Simulation summary

Crystal, Space group, Functional, Calculated E_gap [eV]
PdNi5, Cmmm, vdW-DF-C09, 0.0